crystal; system; functional; remark; result
the reaction Ru(EtCp)2* → Ru(EtCp)* + (EtCp)* on Ru(10-15); -; harmonic transition-state theory on optB88-vdW//rev-vdW-DF2; the same calculation in rev-vdW-DF2 missed its lab check on barriers; "log10 of the forward rate constant in s⁻¹ (200 °C) 12.5; log10 of the forward rate constant in s⁻¹ (300 °C) 12.5; log10 of the forward rate constant in s⁻¹ (400 °C) 12.5; log10 of the backward rate constant in s⁻¹ (300 °C, per site at unit coverages) -7.3; log10 of the reaction probability per collision from the gas (300 °C) 0.0"
O-site N dopant in a-Ga2O3; at an O site originally bonded to Ga at 1.86 Å, Ga at 1.86 Å, Ga at 1.91 Å, Fermi level at the conduction band minimum, against ½N2 and ½O2; DD-PBE0; "a learned potential made the glass; not checked against measurements, and a related check on crystals missed; a single hole may be bound too weakly; one site in one model"; formation energy (charge 0) 4.99 eV
slab model of the orthorhombic Pca21 Hf0.5Zr0.5O2 (011) surface (free-standing, 12 cation layers); polar axis c, Hf and Zr in alternate planes, with 1 × (F⁻ added on the positive face and O replaced by F on the negative face) per 37 Å² cell; r2SCAN+rVV10; "the same calculation in HSE06 missed its lab check; the k-mesh can miss a band edge"; "ionisation energy (from the bulk band edge, polarization's positive face) 8.70 eV; ionisation energy (from the bulk band edge, polarization's negative face) 6.50 eV"
rutile-type TiO2 with 2 substitutional Al on the Ti sublattice and 1 vacancy on the O sublattice per 16-formula-unit cell; lowest arrangement found, (101) film strained 50% of the way to the lattice of MoO2, space group P1, the ideal rutile cell's axes; r2SCAN+rVV10; "not checked against measurements; the rutile cell can't hold a distortion that may lower it; for one orientation of the dopants; the cell is polar, so this may be a frozen ferroelectric's response; undoped rutile TiO2 comes out much too soft; includes local shifts around the defects"; ionic polarization from formal charges 7.8 μC/cm²
third intermediate in the aqueous cleavage of the Ti-O bond of Ti(OH)3-OTi(OH)3 (a cluster model of TiO2) by HO2⁻ (keeping its O-O bond); "3 further explicit waters, etchant at 1 mol/L, a path on which the metal first binds the new group; at this point: with the bond whole and a new group other than water on the metal"; ωB97M-V/SMD//B3LYP-D4; -; "Ti-O Wiberg bond order (bond to the leaving group) 0.91; intrinsic atomic orbital charge on the central Ti 1.46 e; intrinsic atomic orbital charge on the leaving O -0.78 e"
an isolated pair of neutral As and Sn atoms; lowest electronic state found, positive if the Sn end is positive; scalar-relativistic r2SCAN; -; dipole moment (2.2 Å apart) 1.95 D
MoO2I2(ads) → MoOI2(ads) + O(ads) on the Mo(111) surface; -; rev-vdW-DF2; it probably has a faster way to split; "Mo-O distance in the transition state (breaking bond) 2.89 Å; magnitude of the transition state's imaginary frequency (rigid slab) 97 cm-1; net Bader charge on the adsorbate in the transition state -2.14 e; zero-point correction to the forward barrier -0.02 eV"
surface of dried amorphous SiO2, with exposed Si atoms under strain and 1.4 free OH per square nanometre; "C atom (bonded to H, 2 C and N; one of 2 alike) of intact adsorbed SiH3(NiPr2), coverage 0.69 per nm²"; r2SCAN ΔSCF on r2SCAN+rVV10 geometries; "its lab check passed, but had no case like this; one small patch, and a learned potential made the glass; the surface is metastable, as it has a lower form; at best metastable, as a reacted form is lower"; core-level C 1s binding energy (from the vacuum level of the adsorbate-free surface, calibrated to one measured line) 291.88 eV